- Na2HfGeO5 in Cmc21: r2SCAN+rVV10 heat of formation -2.6 eV per atom
- Pt5Al2 in Ibam: r²SCAN heat of formation -0.7 eV per atom
- tin sulfide (Sn3S4) in P2_1/c, no. 14: HSE06+D3 heat of formation -0.4 eV per atom
- Sr3Lu(BO3)3 in P63: HSE06 heat of formation -3.0 eV per atom
- HfTi2C2Bi in P63/mmc: r²SCAN heat of formation -0.8 eV per atom
- titanium tantalum silicide (TiTa2Si6) in Cmcm, no. 63: r2SCAN+rVV10 heat of formation -0.4 eV per atom
- Y14Ag2IrO14I19 in P-1, no. 2: r²SCAN heat of formation -2.5 eV per atom
- Ba16CuAl6NbSb8S40 in Cm: HSEsol heat of formation -1.5 eV per atom
- cobalt gallium arsenide (Co5Ga4As2) in R-3m, no. 166: r²SCAN heat of formation -0.1 eV per atom
- ZnSc5GaAl4O16 in P2/m, no. 10: r²SCAN heat of formation -3.3 eV per atom
- Zn9In14Te6Se24 in C2: r2SCAN+rVV10 heat of formation -0.6 eV per atom
- ReSeS in P-1, no. 2: r2SCAN+rVV10 heat of formation -0.6 eV per atom